[DFT (LDA)] Cs2HgGeSe4 [I-42m, No. 121], -2.4% uniaxial strain along [110]: volume = 30 Å³ per atom